formula & space group & case & theory & calculated widest gap near the Fermi level [eV] & calculated gap between filled and empty levels [eV] & experiment \\
\hline
CaCl2-type SiO$_{2}$ & Pnnm & neutral $\mathrm{H_{i}}$, under +0.8% of biaxial strain in the (100) plane, 24-atom cell & PW91 & 5.350 & 0.000 & undoped SiO2 (phase not stated): band gap 9.0 eV (300 K) \\